Calculated properties

[r2SCAN] low-density a-InGaZnO₄ model with ρ = 5.53 g·cm⁻³, In atom (bonded to 4 O; 3.59 Å from the defect) at interstitial H (charge -1; as H on metal; nearest metals In at 1.8 Å, In at 2.3 Å, Ga at 3.2 Å, Zn at 3.5 Å and Ga at 3.5 Å) (remark: such values missed their lab check, which had only other elements; a learned potential made the glass; usually not the lowest form at this charge): QCC C_Q for In-115 = 174 MHz, quadrupolar asymmetry parameter η_Q = 0.38